{"compound": "In3GaN4", "space_group": "Cm", "system": "(010) surface, 6.9 Å film", "method": "DFT (PBEsol)", "electron affinity χ [eV]": 4.8}
{"compound": "matlockite-type BaFI", "space_group": "P4/nmm", "system": "(100) surface, 6.9 Å film", "method": "DFT (PBE)", "ionization potential [eV]": 4.5}
{"compound": "Au5Li2", "space_group": "C2/m", "system": "(100)-oriented surface, film thickness 9.4 Å", "method": "PW91", "remark": "doubtful: it includes the strain energy of another functional's geometry", "surface energy per unit area [J/m^2]": 0.5}
{"compound": "Cd2MgSe3", "space_group": "P3m1", "system": "P-for-Se substitution (next to 4 Cd), 1/12 substitution", "method": "DFT (PBE)", "cell parameter a [Å]": 4.304, "c-axis lattice parameter [Å]": 10.66, "⟨d⟩ from the doped site to its 4 NNs [Å]": 2.543, "volume change per atom [%]": -1.147}
{"compound": "AlCsO2", "space_group": "Fd-3m", "method": "HSE06@PBE", "theoretical largest energy gap near the Fermi level [eV]": 5.958, "theoretical energy gap between occupied and unoccupied states [eV]": 5.958}
{"compound": "ε-InSe", "system": "2D slab, thickness 1 layer", "method": "optB88-vdW", "cleavage energy Ecl [J/m^2]": 0.3}
{"compound": "Pt8GeSi7", "space_group": "Pm", "method": "DFT (PBE)", "heat of formation [eV per atom]": -0.6}
{"compound": "rock-salt YAs", "space_group": "Fm-3m", "system": "(001) surface, 8.7 Å film", "method": "DFT (PBE)", "average nearest-neighbour interatomic distance [Å]": 2.862, "separation of the film's two opposite outermost atomic planes [Å]": 5.940, "minimum interatomic distance [Å]": 2.811}
{"compound": "SiS2", "system": "slab model of the (110) surface, roughly 14 Å in thickness, outermost S sites occupied by O", "method": "HSE06 hybrid DFT", "electron affinity χ [eV]": 4.0}
{"compound": "TaMoN2", "space_group": "P3m1", "system": "neutral Mo-on-Ta antisite (site 1 of 2), 32-atom cell, from the pure elements", "method": "r2SCAN meta-GGA", "formation energy [eV]": 0.9}
{"compound": "NbTaTi2Si8", "space_group": "Cm", "system": "neutral missing Si atom (site 4 of 6), 24-atom simulation cell, with respect to the elemental phases", "method": "PET-OMat-S (machine-learned potential)", "formation energy [eV]": 0.9}
{"compound": "Cu2MgGeTe4", "space_group": "I-4", "system": "neutral missing Cu atom (site 1 of 2), 32-atom simulation cell, with respect to the elemental phases", "method": "PET-OMAD-S+D3(BJ) (machine-learned potential)", "formation energy [eV]": 0.1}
{"compound": "HfBaTe3", "space_group": "Pnma", "system": "(100)-oriented surface, film thickness 16.1 Å", "method": "DFT (PBEsol)", "average nearest-neighbour interatomic distance [Å]": 2.901, "separation of the film's two opposite outermost atomic planes [Å]": 15.04, "minimum interatomic distance [Å]": 2.683}
{"compound": "Al12MoWTaZr", "space_group": "Pmm2", "method": "MACE-MPA-0 (machine-learned potential)", "B0 [GPa]": 150}
{"compound": "Ga6Te3Se2S", "system": "sheet", "method": "DFT-LDA", "remark": "doubtful", "ionization potential [eV]": 5.6}
{"compound": "Sn3SSe5", "space_group": "P3m1", "system": "I-for-S substitution, 1/4 substitution", "method": "DFT-LDA", "remark": "doubtful: it includes the strain energy of another functional's geometry", "energy of substitution [eV]": -0.2}
{"compound": "Na4BrF3", "space_group": "Pm-3m", "method": "DFT (PBE)", "θD^el [K]": 337.6}
{"compound": "SiSn", "space_group": "P63/mmc", "system": "(11-20) surface, 3.8 Å film", "method": "PET-OMat-S (machine-learned potential)", "surface energy per unit area [J/m^2]": 0.5}
{"compound": "TiSi2-type TiGe2", "system": "(100)-oriented surface, film thickness 6.2 Å", "method": "DFT (PBEsol)", "electron work function [eV]": 4.1}
{"compound": "AlGaAs2", "space_group": "P3m1", "system": "(11-20)-oriented surface, film thickness 6.1 Å", "method": "HSE06@PBE", "electron affinity χ [eV]": 4.2}
{"compound": "Zr4CAs4", "space_group": "I4/mmm", "system": "(100)-oriented surface, film thickness 9.3 Å", "method": "PET-OMat-S (machine-learned potential)", "surface energy per unit area [J/m^2]": 0.6}
{"compound": "CuAgCs2O2", "space_group": "C2/m", "system": "(010)-oriented surface, film thickness 5.9 Å", "method": "DFT (PBE)", "electron affinity χ [eV]": 1.3}
{"compound": "Te-I", "system": "substitutional P, 1/27 substitution", "method": "PBE+D3(BJ)", "cell parameter a [Å]": 4.325, "c-axis lattice parameter [Å]": 5.824, "⟨d⟩ from the doped site to its 2 NNs [Å]": 2.586, "volume change per atom [%]": -1.975}
{"compound": "Rb2KFeF6", "space_group": "Fm-3m", "system": "Sr substituting for K, 1 in 4", "method": "r2SCAN meta-GGA", "net spin magnetic moment per cell [Bohr magnetons]": 19, "maximum site-projected spin moment [Bohr magnetons]": 4.142}
{"compound": "Cr2F3Cl3", "space_group": "R3", "system": "2D slab, number of layers: 2", "method": "LDA+U", "remark": "doubtful", "ionization potential [eV]": 6.5}
{"compound": "Al2O3", "space_group": "R3m", "system": "(11-20)-oriented surface, film thickness 6.0 Å", "method": "DFT (PBEsol)", "surface energy per unit area [J/m^2]": 1.2, "expt.": "Al2O3 (phase not stated): mean surface energy 0.905 J/m² (polycrystal)"}
{"compound": "α-Ga2O3", "space_group": "R-3c", "system": "(0001) surface, 9.0 Å film", "method": "rVV10", "theoretical electronic band gap [eV]": 2.8, "expt.": "bulk Ga2O3 (α, corundum, R-3c): band gap 5.1 eV"}
{"compound": "Al3Ti", "space_group": "C2/m", "system": "Sc-for-Ti substitution, 1/6 substitution", "method": "DFT (PBEsol)", "energy of substitution [eV]": 0.3}
{"compound": "ZrHf2S6", "system": "2D slab", "method": "HSEsol", "ionization potential [eV]": 7.0}
{"compound": "TiMo3Al2C2", "space_group": "P3m1", "system": "neutral Ti vacancy, 32-atom cell, from the pure elements", "method": "DFT (PBEsol)", "formation energy [eV]": 4.6}
{"compound": "Cu2Sb-type AlMnGe", "system": "(100)-oriented surface, film thickness 5.8 Å", "method": "DFT-LDA", "magnetic moment [μB per atom]": 0.9}
{"compound": "TiCo2Al2", "space_group": "I4mm", "system": "(110) surface, 4.0 Å film", "method": "DFT (PBEsol)", "surface energy per unit area [J/m^2]": 2.1}